A native O interstitial in orthorhombic bismuth triborate was studied in r2SCAN with HSE06 band edges, where its unpaired electrons (charge +2) equals 0.00, its unpaired electrons (charge 0) equals 0.00, its unpaired electrons (charge -1) equals 1 and its unpaired electrons (charge -2) equals 0.00.
The (001) face of monoclinic MoDyO4Cl (space group No. 12) (terminated by Cl over Dy, 2 O, O and Mo) was studied in r2SCAN (remark: 4f levels left out), where its filled surface states above valence top equals 0.62 eV and its tensile surface stress averaged over directions equals 0.2 N/m.
tetragonal cobalt(II) selenide (space group No. 129) was studied in r2SCAN+rVV10, where its layer spacing in the crystal equals 5.45 Å and its shortest contact between layers equals 3.63 Å.
Antisite Ge on the Be sublattice in tetragonal CdBeGe2P4 (space group No. 82) was studied in r2SCAN with HSE06 band edges (remark: further charges may be stable), where its unpaired electrons (charge +2) equals 0.00, its unpaired electrons (charge +1) equals 1 and its unpaired electrons (charge 0) equals 0.00.